Calculated properties

Crystal  Space group  Method  Result
PtSBr₂  P1̄  DFT-HSE06  computed band gap 2.33 eV
PuCuZnP₂  P3m1  DFT-r2SCAN  formation energy -0.79 eV/atom
Sc₃MnPt₄  P4/mmm  DFT-r2SCAN  nearest neighbours (Mn–Pt) 2.75 Å; nearest neighbours (Sc–Pt) 2.80 Å
K2NaCrO4  I-4  r2SCAN+U shifted to the HSE06 gap  computed onset above band gap 0.18 eV; onset of direct absorption at 10 per μm 4.35 eV; direct absorption at 589 nm 0.00 per μm; efficiency of an ideal solar cell 0.5 μm thick by direct absorption 1.5 %